Simulation summary

compound, symmetry, theory, calculated smallest direct gap [eV], median energy of the optical transitions [eV]
monoclinic GaB3NPAs2, "Cm, no. 8", PBEsol0, 1.764, 6.726